Calculated properties

crystal & space group & method & polycrystalline longitudinal sound velocity [km s⁻¹] & vt (polycrystal) [km s⁻¹] & Debye characteristic temperature from elastic data [K] \\
\hline
lithium zirconium rhodium silicide LiZrRhSi & F-43m, No. 216 & PET-MAD-S 1.6 (machine-learned potential) & 5.659 & 2.884 & 393.0 \\
tantalum vanadium silicide TaVSi & Imma, No. 74 & DFT (PBEsol) & 5.978 & 3.262 & 448.9 \\
yttrium aluminum nitride Y3AlN & Pm-3m, No. 221 & PET-OMAD-S (machine-learned potential) & 6.098 & 3.766 & 447.2 \\
manganese rhodium germanide Mn2RhGe & P4/mmm, No. 123 & DFT (PBEsol) & 5.841 & 3.057 & 435.9 \\